Simulation summary

At the scalar-relativistic r2SCAN level, a neutral Al atom interacting with a neutral Tl atom in vacuum (for the lowest state found, signed by the polarity of the thallium end) shows a μ(R = 2 Å) of 0.31 D, a μ(R = 2.2 Å) of 0.34 D and a μ(R = 2.4 Å) of 0.42 D.